Computed values

formula  symmetry  system  method  remark  result
Si(110), with one H on each top Si atom  -  etch step (*Si)(*SiH)2SiH + HBr(g) → (*SiH)2SiHBr + *SiH (HBr breaking the Si-Si back bond), 1.25 nm² cell  transition-state theory on HSE06-D3(BJ)//r²SCAN+rVV10  r2SCAN+rVV10 missed its lab check on barriers  log10(r/s⁻¹) for barrier crossing per vacant site from the gas at 1 Torr and 25 °C -29.6; log10(r/s⁻¹) for barrier crossing per vacant site from the gas at 1 Torr and 250 °C -15.6; log10(r/s⁻¹) for barrier crossing per vacant site from the gas at 1 Torr and 600 °C -8.0; base-10 logarithm of the first-order rate constant in s⁻¹ for reaction of the adsorbed reactant at 25 °C -23.3; base-10 logarithm of the first-order rate constant in s⁻¹ for reaction of the adsorbed reactant at 250 °C -8.2
alpha-quartz SiO2  P3221  phosphorus atom occupying a silicon lattice site paired with an arsenic atom occupying a silicon lattice site (PSi–AsSi), charge +1, spin 1/2, about C1 symmetry, nucleus: O with 1 P at 1.52 Å and 1 As at 2.01 Å, 2.01 Å from the atom with the most spin  r²SCAN on HSE06 geometries  this charge is never the stable one  ¹⁷O quadrupole coupling constant -5.90 MHz; spin density integrated over the atom's Voronoi cell 0.225 electrons
cubic diamond (C)  -  substitutional oxygen (OC), charge -1, spin 1/2, about Cs symmetry, nucleus: C with 4 C at 1.54 to 1.55 Å, 2.51 Å from the atom with the most spin, mean of 2 alike  PBEsol on HSE06 geometries  -  A_iso(¹³C) 17.3 MHz; ¹³C anisotropic hyperfine parameter b (A∥ = a + 2b) 1.19 MHz; spin density integrated over the atom's Voronoi cell 0.008 electrons
the reaction CH3C(C)CH* + O* → CH3C(C)C* + OH* on Ru(0001)  -  -  harmonic transition-state theory on RPBE//rev-vdW-DF2  -  log10 of the forward rate constant in s⁻¹ at 200 °C, per site at unit coverages -4.0; log10 of the forward rate constant in s⁻¹ at 300 °C, per site at unit coverages -1.0; log10 of the forward rate constant in s⁻¹ at 400 °C, per site at unit coverages 1.2; common logarithm of the rate constant of the back reaction in s⁻¹ per site, at 300 °C and unit coverages 5.5
amorphous InGaZnO4 with a low mass density of 5.24 g cm⁻³  -  O atom (neighbours Ga at 1.86 Å (which has 4 O), Ga at 1.87 Å (4 O), In at 2.23 Å (5 O)), pristine, quenched model 3, 1 eV broadening, energies calibrated against the measured ZnO peak  r²SCAN with a full core hole  such values missed their lab check; a learned potential made the glass  O K-edge absorption threshold (taken at a cross-section of 0.25 Mb) 532.54 eV; centre of gravity of the oxygen K-edge X-ray absorption spectrum over 528–548 eV 538.25 eV; E_peak (O K-edge XAS, peak 1 of 2) 534.0 eV; O K-edge XAS peak position (peak 2 of 2) 536.1 eV
elementary step *CH3CH2CH3 → *CH3CHCH3 + *H on the Si/Ti-terminated (131) facet of TiSi2 (C54 structure, a < b < c)  -  -  rev-vdW-DF2  this method missed its lab check  activation barrier relative to the adsorbed reactant 0.89 eV; apparent activation barrier, referenced to the gas-phase reactant 0.20 eV
NiSi2  Fm-3m  substrate-free layer, 4.97 nm thick, parallel to the (111) plane, 48 atomic planes, both surfaces ending in Si 0.78 Å above the adjacent Ni plane as cut  RPBE on rescaled r²SCAN geometries  this method missed its lab check on elements' work functions  work function 4.50 eV
unsupported (110) nanosheet comprising 8 cationic layers of orthorhombic Pca21-ZrO2  -  ε_biaxial = +1.5%, bare slab, polar axis ∥ [001]  one-shot HSE06 on r²SCAN+rVV10 orbitals and geometries  not checked against measurements  γ_surf (mean of both faces, relative to the equally strained crystal) 1.46 J/m2; total energy referenced to the zero-strain bulk monoclinic phase (space group P21/c) 520.4 meV per cation; relative energy of the identically strained bulk counterpart (unstrained monoclinic P21/c bulk taken as zero) 83.4 meV per cation
seventh transition state in the aqueous cleavage of the Si-N bond of Si(NH2)2F-NHSiH3 (a cluster model of silicon nitride) by acetic acid  -  3 further explicit waters, etchant at 1 mol/L, associative path; at this point: Si-N breaks  ωB97M-V/SMD//B3LYP-D4  -  Wiberg bond order between the central Si and the leaving N 0.12; IAO atomic charge at the Si centre 1.84 e; IAO atomic charge on the departing N atom -1.00 e
OH⁻-induced rupture of the Si–Cl bond of Si(OH)3-Cl in aqueous media  -  microsolvated by 3 additional H2O, c(etchant) = 1 mol/L, direct path without an adduct  ωB97M-V/C-PCM//B3LYP-D4  this method missed its lab check; the change with temperature is unreliable  log10 of the Eyring rate constant per bond (s⁻¹) at 80 °C and 1 M etchant 7.2
bare α-Al2O3(0001)  -  ordered monolayer of the alcohol C8H18O (R-OH → RO* + H*, R = octyl, H* on a surface anion), 3.41 molecules per nm², 2 per cell  optB88-vdW on rev-vdW-DF2 geometries  this kind of calculation missed its lab check; such changes were mostly too negative; protons moved, so the layer isn't quite the equation's product; a surface atom has sunk, which raises the work function, and another form may be as low  surface-dipole contribution to the work function change on coating (vacuum-level step, no band bending) -0.41 eV
W  Im-3m  phosphorus at an interstitial site (P_i), at 1 bar P2, assuming no compound formation  r2SCAN  not checked against measurements  log₁₀ solubility of P (P/host atomic ratio) at 100 °C -70.8; log₁₀ solubility of P (P/host atomic ratio) at 400 °C -41.3; log₁₀ solubility of P (P/host atomic ratio) at 800 °C -27.6
the reaction Ta(CH3O)2(NH)* → Ta(CH3O)2N* + H* on N-terminated ε-TaN(10-11)  -  -  harmonic transition-state theory on rev-vdW-DF2  this method missed its lab check on barriers  decadic logarithm of the forward rate coefficient in s⁻¹ at 200 °C 3.9; decadic logarithm of the forward rate coefficient in s⁻¹ at 300 °C 5.5; decadic logarithm of the forward rate coefficient in s⁻¹ at 400 °C 6.6; common logarithm of the rate constant of the back reaction in s⁻¹ per site, at 300 °C and unit coverages -1.3
amorphous phase of In-Ga-Zn-O with 5:1:6 cation stoichiometry  -  O atom (bonded to 2 Ga and 1 Zn at 1.83 to 1.95 Å), defect-free quenched configuration #2  HSE06 on r²SCAN geometries  such values missed their lab check; a learned potential made the glass  nuclear quadrupole coupling constant C_Q of ¹⁷O 5.05 MHz
AlMe2Cl adsorbed on hydroxylated monoclinic HfO2(-111), with 2.3 terminal OH, 2.3 bridging OH and 2.3 H2O per nm²  -  coverage 0.76 per nm², intact  r²SCAN+rVV10  a bond of the surface opens  deformation energy of the surface 0.98 eV; energy cost of distorting the adsorbate from its free geometry to its adsorbed geometry 0.78 eV; interaction energy (E_int) of the distorted fragments, adsorbate and surface -4.02 eV; nonlocal dispersion contribution to the adsorption energy -0.39 eV
the reaction RhCl2* → RhCl* + Cl* on Rh(211) precovered with 5.6 CO per nm²  -  1.07 nm² cell  RPBE//rev-vdW-DF2  this method puts whole depositions too far uphill  reaction energy E_rxn, non-interacting separate adsorbates 0.14 eV
Ge  Fd-3m  interstitial copper atom at a 90° Shockley partial dislocation, Burgers vector 1/6⟨112⟩, line along ⟨110⟩, glide plane (111), core structure: glide set, with the double-period reconstruction, one defect per 16.1 Å of line  dielectric-dependent r²SCAN hybrid on r²SCAN geometries  the same calculation in r2SCAN missed its lab check in Si; an electronic state is unsure  defect–dislocation interaction energy at EF = Eg/2 above the VBM, attraction counted as positive, charge -1 at the core and +1 in bulk 0.47 eV
amorphous Si3N4 with 4.3 NH2 and 4.3 NH per nm²  -  reaction N-H* + WF6 → N-WF5* + HF at a full inhibitor layer of acetic acid (bound by AcOH + NH2* → C2H3O2* + NH3; 4.3 per nm²), less one molecule per cell,, 1.16 nm² cell, gas at 10 Pa  transition-state theory on r²SCAN+rVV10  not checked against measurements; its edge-sharing tetrahedra may be unusually reactive; one patch of a glass that a learned potential made; the slab has a lower form; with estimated vibrations  log10(net TOF / s⁻¹) at 250 °C, without competing reactions -4.1; log10(net TOF / s⁻¹) at 400 °C, without competing reactions -3.2; log10(net TOF / s⁻¹) at 550 °C, without competing reactions -2.6
the reaction AlCl2* + CuCl* → AlCl3* + Cu* on Al-terminated θ-CuAl2(001)  -  -  optB88-vdW//rev-vdW-DF2  this method puts whole depositions too far uphill; the surface itself rearranges  reaction energy E_rxn, non-interacting separate adsorbates -0.07 eV
gas-phase reaction V(OEt)4 → V(OEt)3 + OEt  -  -  a collision-limit estimate on PBE0-D3(BJ)  not checked against measurements  maximum possible log10 k∞ at 200 °C, k∞ in s⁻¹ -14.8; maximum possible log10 k∞ at 300 °C, k∞ in s⁻¹ -8.6; maximum possible log10 k∞ at 400 °C, k∞ in s⁻¹ -4.2
LiRuIn2  Fm-3m  -  r2SCAN  not checked against measurements  ballistic conductance per unit area across the (001) plane 0.768 ×10¹⁵ S/m²; ballistic conductance per unit area across the (110) plane 0.756 ×10¹⁵ S/m²; ballistic conductance per unit area across the (111) plane 0.744 ×10¹⁵ S/m²; ballistic conductance per area, mean over all planes 0.759 ×10¹⁵ S/m²
the reaction CoCp2* → Co(cyclo[CCHCHCHCH])(Cp)* + H* on Co/Si-terminated CoSi(100)  -  -  optB88-vdW//rev-vdW-DF2  the same calculation in rev-vdW-DF2 missed its lab check  activation barrier relative to the adsorbed reactant 0.24 eV; apparent activation barrier, referenced to the gas-phase reactant -1.18 eV
Cu  Fm-3m  substrate-free layer, 0.41 nm thick, parallel to the (111) plane, thickness of 2 atomic planes  PBEsol on rescaled r²SCAN geometries  -  electronic density of states at the Fermi energy, N(EF) 0.329 states/(eV atom)
amorphous SiO2 film with TaN(001) top and bottom electrodes and 4.0 × 10¹⁴ cm⁻² of extra oxygen  -  Si atom (bonded to 4 O at 1.61 to 1.65 Å; 5.5 Å into the amorphous SiO2 from the electrode's outer plane) in a stack  PBEsol ΔSCF on r²SCAN geometries  atoms' shifts narrowly missed their lab check; one small model of the interface; the shift's zero is unsure by a few tenths of an eV; the frozen core made Si's shifts 12% too large in test molecules  EB − ⟨EB⟩ for Si 2p (average taken in amorphous SiO2, 3–5.5 Å from the metal) 0.24 eV; Si 2p core-level shift in the initial-state approximation with respect to the mean line in the amorphous SiO2 between 3 and 5.5 Å from the metal 0.25 eV; final-state part of the Si 2p CLS (vs. a-SiO2 mean, 3–5.5 Å from the metal) -0.01 eV
amorphous GaZnO_x (Ga/Zn = 1/2)  -  O atom (bonded to 1 Ga and 2 Zn; to 1 Ga and 3 Zn without the defect; 3.86 Å from the defect) at interstitial H (charge -1; as a hydroxyl; nearest metals Zn at 2.5 Å, Zn at 2.7 Å, Zn at 2.8 Å, Ga at 2.9 Å and Ga at 3.0 Å)  HSE06 on r²SCAN geometries  such values missed their lab check; a learned potential made the glass; it may ionize in a larger cell; metals trap two of the electrons, and in HSE06 such forms are almost never as stable as charge +1  nuclear quadrupole coupling constant C_Q of ¹⁷O 4.70 MHz
ZrO2:Sc,F (Pbcn, Sc cation fraction 6.25%, F anion fraction 3.12%)  -  relaxed lattice parameters and positions (zero stress), one Zr30Sc2O62F2 SQS, no configurational averaging  HSE06 on r²SCAN+rVV10 geometries  not checked against measurements  highest occupied state relative to that of the ferroelectric Pca2_1 phase (anion alignment) -0.32 eV; conduction band minimum relative to that of the polar Pca21 phase (aligned at the anions) 0.31 eV
GaF3(01-12) at its sixfold site  -  top Ga atom (originally bonded to 6 F) carrying 1 CH3 (the surface has 1 F fewer), 2.01 nm² cell  r²SCAN+rVV10  a state may be metastable  Ga Bader charge 1.90 e; net Bader charge of all ligands -0.29 e; outward movement of the Ga atom 0.16 angstrom; length of the shortest bond between Ga and a surface atom 1.98 angstrom; no. of Ga-surface bonds left 5
a Si dangling bond (backed by two O and one Si) near the interface of SiO2 on Si(110)  -  1.4 Å into the amorphous SiO2 from interface 1, total charge 0, reaction: Si• + NH3 → Si-NH2 + H  HISS  one path at one site in one model; the released atom ends up bonded, not free; an end point may not be fully relaxed; more than one step, with one saddle converged; not checked against measurements  ΔETS vs. DB⁰ + NH3(g) 0.58 eV
Ru interstitial in hydrogenated amorphous silicon (a-Si:H, 10 at.% H)  -  in charge state +1, mean value across supercells  r2SCAN  not checked against measurements; a learned potential made the glass; a saddle is unconfirmed; a lower path may be missing; charge or spin leaves the guest in some cells  activation barrier for moving 10 Å from the ground-state site 2.18 eV
GaN (wurtzite)  -  (0001) film, equibiaxial strain +3% (tensile positive)  PBEsol  the same calculation in r2SCAN+rVV10 missed its lab check  ion-clamped dielectric constant perpendicular to c 6.19; ε∞ (E ∥ c) 6.15
otherwise H-saturated 4H-SiC(000-1)  -  reaction Cl* → Cl(g) (desorption of a radical) at a surface C atom, H on an adjacent C, 0.98 nm² surface cell  rev-vdW-DF2//r²SCAN+rVV10  not checked against measurements  E_des 3.79 eV
interstitial H in amorphous In-Ga-Zn oxide (In:Ga:Zn = 4:2:3)  -  mean over samples  r²SCAN + transition-state theory  a learned potential made the glass; the activation energy is too high, to judge by measurements  base-10 logarithm of the defect diffusivity in cm²/s at 100 °C in the +1 charge state -19.6; base-10 logarithm of the defect diffusivity in cm²/s at 200 °C in the +1 charge state -15.6; base-10 logarithm of the defect diffusivity in cm²/s at 300 °C in the +1 charge state -13.0; base-10 logarithm of the defect diffusivity in cm²/s at 400 °C in the +1 charge state -11.1